- V12Cu3Ga4AlN4(11-1) slab (P1): DFT (r2SCAN) specific surface energy 2.59 J/m^2